r2SCAN meta-GGA predicts that Zr2C (R-3m) has a phonon-limited resistivity at 300 K along the best direction of 20.88 μΩ cm.

HSE06+D3 gives GeAs2S4 (R-3m) a net magnetic moment of 0.00 μB/atom.

r2SCAN meta-GGA predicts that Na4CrO5 (I4) has a lattice thermal conductivity along a at 300 K by the Boltzmann equation in r2SCAN of 3.18 W/(m K), a lattice thermal conductivity along b at 300 K by the Boltzmann equation in r2SCAN of 3.18 W/(m K), a lattice thermal conductivity along c at 300 K by the Boltzmann equation in r2SCAN of 2.67 W/(m K), a free path beyond which half of the heat is carried at 300 K by the Boltzmann equation in r2SCAN of 14.0 nm, a mean lattice thermal conductivity with one isotope of each element at 300 K by the Boltzmann equation in r2SCAN of 3.02 W/(m K) and a share of the heat-carrying phonons' scattering that is by four-phonon collisions at 300 K by the Boltzmann equation in r2SCAN of 13.5 %.

r2SCAN meta-GGA predicts that Ba3ZnNb2O9 (P-3m1) has a volume of 13.8 Å³/atom.